Computed values

compound & symmetry & case & functional & wavenumber of the lowest-lying optical phonon at the Brillouin zone centre (negative if imaginary) [cm⁻¹] \\
\hline
sodium calcium lanthanum bromide NaCaLaBr6 & P3 & - & PET-MAD-S 1.6 (machine-learned potential) & 51.44 \\
1T-PdSe2 & P-3m1 & +2% uniaxial strain along [0001], other dimensions held & LDA & 119.3 \\